1. YZrTe2 in P-3m1: r²SCAN+rVV10 modulus of rigidity 49 GPa, E-modulus 123 GPa
2. Im-3m Na(111) on top of Fm-3m CdF2(111): r²SCAN+rVV10 (remark: this method failed a lab check: work of separation) work of interfacial separation 2.62 J/m²
3. Hf6CoGe2 in P-62m: r²SCAN volumetric mass density 12.50 g/cc, energy relative to competing phases 51 meV atom⁻¹, cohesive energy Ec 6.15 eV atom⁻¹, density of states at the Fermi level 0.87 per eV per atom
4. P63/mmc MoS2(0001) on R-3m Ca2AsI(0001): r²SCAN+rVV10 with HSE06 band edges barrier height for holes going from MoS2 to Ca2AsI -0.549 eV, barrier height for electrons going from Ca2AsI to MoS2 -1.21 eV
5. In0.125Al0.5625Ga0.3125As/InP interface, (001) orientation, at the in-plane lattice constant of In0.5Ga0.5As: HSE06+SOC barrier height for electrons going from In0.125Al0.5625Ga0.3125As to InP -0.385 eV, barrier height for holes going from In0.125Al0.5625Ga0.3125As to InP 0.249 eV, calculated band gap Eg of In0.125Al0.5625Ga0.3125As 1.53 eV, calculated band gap Eg of InP 1.39 eV
6. Sb4As3 in R-3m: r²SCAN+rVV10 magnetization M 0.0 μB per atom
7. Mn4Fe10AlB4 in P-4m2: r²SCAN incompressibility 183 GPa
8. I-42d SiO2(110) on a R-3m SrNiF6(10-10) substrate: r²SCAN+rVV10 with HSE06 band edges barrier height for holes going from SiO2 to SrNiF6 0.953 eV, barrier height for electrons going from SrNiF6 to SiO2 4.94 eV
9. P4/mmm MnIr(112) on top of R-3c LaAlO3(11-20): r²SCAN+rVV10 (remark: this method failed a lab check: work of separation) work of interfacial separation 2.01 J/m²
10. P63/mmc BN(0001) on top of C2/c Nb2O5(001): r²SCAN+rVV10 work of interfacial separation 0.243 J/m², closest atomic contact across the interface 2.66 Å, interface dipole potential -0.124 eV
11. I4/mcm Hf2Si(001) on top of Pnma Ca2Si(100): r²SCAN+rVV10 (remark: this method failed a lab check: work of separation) work of interfacial separation 1.74 J/m²
12. NbN(110) (rock salt structure) covered by Rh(001): r²SCAN+rVV10 work of separation (WoS) 4.47 J/m², Wad (capped at 2γ_metal) 4.47 J/m², contact angle 63.0 deg, interfacial distance 1.91 Å
13. F-43m CuI(110) on an I4/mcm SrS2(001) substrate, coincidence cell 3: r²SCAN+rVV10 with HSE06 band edges barrier height for holes going from CuI to SrS2 0.788 eV, barrier height for electrons going from SrS2 to CuI 0.968 eV
14. LaSc26Bi13 in P4mm: r²SCAN+rVV10 (remark: the magnetic order is undecided) largest local moment 0.56 Bohr magnetons, μ0M 0.09 T, abs((N_↑ − N_↓)/(N_↑ + N_↓)) at EF 20 %, FM stabilisation energy against the most favourable competing order 1 meV per magnetic atom
15. I-42m Ag2ZnSnS4(001) on top of I41/amd TiO2(112): r²SCAN+rVV10 work of interfacial separation 0.417 J/m², closest atomic contact across the interface 2.34 Å, interface dipole potential -0.291 eV
16. P21/c Ag2SiS3(001) on top of P42/mnm SnO2(110): r²SCAN+rVV10 work of interfacial separation 0.577 J/m², closest atomic contact across the interface 2.23 Å, interface dipole potential -0.389 eV